DFT results

stannite Cu2CdSnSe4 (I-42m), -3.6% biaxial strain in the (100) plane, other dimensions held by PBEsol (remark: without LO-TO splitting) -> highest-frequency Γ mode without LO–TO splitting 250 cm-1
CaLaSe2 (P4/mmm, No. 123) by r2SCAN -> elastic stiffness constant C13 19.03 GPa, elastic stiffness constant C33 145.5 GPa, elastic stiffness constant C44 24.68 GPa, Poisson's ratio (Hill) 0.255, polycrystalline longitudinal sound velocity 4.688 km s⁻¹, polycrystalline transverse sound velocity 2.690 km s⁻¹